monoclinic (P21/c) Hf$_{0.5}$Zr$_{0.5}$O$_{2}$ with Y on 3.12% and Gd on 3.12% of cation sites and compensating vacancies on 1.56% of O sites (zero stress, one Hf$_{15}$Zr$_{15}$YGdO$_{63}$ special quasirandom structure (SQS)) was studied in GGA-PBEsol (remark: not checked against measurements), where its shortest edge of the pseudocubic cell equals 5.149 Å, its middle edge of the pseudocubic cell equals 5.201 Å and its longest edge of the pseudocubic cell equals 5.311 Å.
Within GGA-PBEsol, tetragonal HfO$_{2}$:La,Ta (P42/nmc, 6.25% La and 6.25% Ta relative to all cations) (-2% biaxial strain relative to the polar phase's (001) plane, lowest-energy orientation for this phase, one Hf$_{28}$La$_{2}$Ta$_{2}$O$_{64}$ SQS cell) (remark: not checked against measurements; the tetragonal cell is distorted, and is tetragonal only on average) is found to have a shortest edge of the pseudocubic cell of 4.955 Å, a middle edge of the pseudocubic cell of 5.146 Å and a longest edge of the pseudocubic cell of 5.297 Å.
Within GGA-PBEsol, tetragonal HfO$_{2}$:In,Ta (P42/nmc, 3.12% In and 3.12% Ta relative to all cations) (zero stress, one Hf$_{30}$InTaO$_{64}$ special quasirandom structure (SQS)) (remark: not checked against measurements; the tetragonal cell has distorted in this method) is found to have a shortest edge of the pseudocubic cell of 5.053 Å, a middle edge of the pseudocubic cell of 5.085 Å and a longest edge of the pseudocubic cell of 5.167 Å.
tetragonal (P42/nmc) ZrO2 with Sr on 3.12% of the cation sites and compensating vacancies on 1.56% of the O sites (clamped to the polar phase's (001) plane at 0% biaxial strain, in its own lowest orientation, one quasi-random Zr31SrO63 cell) was studied in GGA-PBEsol (remark: not checked against measurements; the tetragonal cell has distorted in this method), where its shortest edge of the pseudocubic cell equals 5.056 Å, its middle edge of the pseudocubic cell equals 5.105 Å and its longest edge of the pseudocubic cell equals 5.267 Å.
Within r²SCAN, the antipolar Pbca phase of Hf$_{0.5}$Zr$_{0.5}$O$_{2}$ with 6.25% Ti substitution on the cation sublattice (-3% biaxial strain relative to the polar phase's (111) plane, lowest-energy orientation for this phase, one Hf$_{15}$Zr$_{15}$Ti$_{2}$O$_{64}$ SQS cell) (remark: not checked against measurements) is found to have a shortest edge of the pseudocubic cell of 4.969 Å, a middle edge of the pseudocubic cell of 5.007 Å and a longest edge of the pseudocubic cell of 5.183 Å.
antipolar orthorhombic (Pbca) HfO2 with uncompensated vacancies on 1.56% of the O sites (clamped to the polar phase's (111) plane at +2% biaxial strain, in its own lowest orientation, Hf32O63 cell) was studied in GGA-PBEsol (remark: not checked against measurements), where its shortest edge of the pseudocubic cell equals 5.045 Å, its middle edge of the pseudocubic cell equals 5.073 Å and its longest edge of the pseudocubic cell equals 5.262 Å.
Within r²SCAN, monoclinic P21/c Hf$_{0.5}$Zr$_{0.5}$O$_{2}$ (+3% biaxial strain relative to the polar phase's (001) plane, lowest-energy orientation for this phase, one Hf$_{16}$Zr$_{16}$O$_{64}$ SQS cell) (remark: not checked against measurements) is found to have a shortest edge of the pseudocubic cell of 5.108 Å, a middle edge of the pseudocubic cell of 5.202 Å and a longest edge of the pseudocubic cell of 5.425 Å.
Within r2SCAN+rVV10, Ga,Nb co-doped antipolar orthorhombic Pbca HfO$_{2}$ with 12.5% Ga and 12.5% Nb on the cation sites (zero stress, one Hf$_{24}$Ga$_{4}$Nb$_{4}$O$_{64}$ special quasirandom structure (SQS)) (remark: not checked against measurements) is found to have a shortest edge of the pseudocubic cell of 4.944 Å, a middle edge of the pseudocubic cell of 5.012 Å and a longest edge of the pseudocubic cell of 5.169 Å.
Pb:HfO$_{2}$ in the non-polar Pbcn phase, with Pb on 3.12% of cation sites and compensating V_O on 1.56% of O sites (zero stress, one Hf$_{31}$PbO$_{63}$ special quasirandom structure (SQS)) was studied in DFT-LDA (remark: not checked against measurements), where its shortest edge of the pseudocubic cell equals 4.896 Å, its middle edge of the pseudocubic cell equals 5.149 Å and its longest edge of the pseudocubic cell equals 5.628 Å.
Ce-substituted HfO$_{2}$ (monoclinic, P21/c) with a Ce cation fraction of 6.25% (0% biaxial strain relative to the polar phase's (001) plane, lowest-energy orientation for this phase, one Hf$_{30}$Ce$_{2}$O$_{64}$ SQS cell) was studied in r²SCAN (remark: not checked against measurements), where its shortest edge of the pseudocubic cell equals 5.058 Å, its middle edge of the pseudocubic cell equals 5.268 Å and its longest edge of the pseudocubic cell equals 5.301 Å.
the antipolar Pbca phase of ZrO$_{2}$ with 6.25% Te substitution on the cation sublattice (zero stress, one Zr$_{30}$Te$_{2}$O$_{64}$ special quasirandom structure (SQS)) was studied in r²SCAN (remark: not checked against measurements), where its shortest edge of the pseudocubic cell equals 5.066 Å, its middle edge of the pseudocubic cell equals 5.119 Å and its longest edge of the pseudocubic cell equals 5.285 Å.
monoclinic P21/c Hf$_{0.5}$Zr$_{0.5}$O$_{2}$ co-doped with Y (6.25%) and Ta (6.25%) on the cation sublattice (+2% biaxial strain relative to the polar phase's (001) plane, lowest-energy orientation for this phase, one Hf$_{14}$Zr$_{14}$Y$_{2}$Ta$_{2}$O$_{64}$ SQS cell) was studied in r2SCAN+rVV10 (remark: not checked against measurements), where its shortest edge of the pseudocubic cell equals 5.143 Å, its middle edge of the pseudocubic cell equals 5.151 Å and its longest edge of the pseudocubic cell equals 5.361 Å.